Computed values

When aniline adsorbed on TiN(111), with a full layer of O in the places of the next N (molecular adsorbate, areal density 1.08 nm⁻²) is calculated with vdW-DF2 (remark: an idealized termination; a bond of the surface opens), the shortest bond from adsorbate C to surface Ti is 2.48 Å.